First-principles data

Compound & Space group & Theory & Surface formation energy [J m⁻²] \\
\hline
Mo2Nb2BaK3O12(111) slab & Fdd2 & PBEsol & 1.1 \\
GaCuFe(0001) slab & P63/mmc & r2SCAN & 1.6 \\
Ba3SiB4F22(110) slab & P1 & r2SCAN & 0.3 \\
MnN(331) slab & F-43m & r2SCAN & 1.3 \\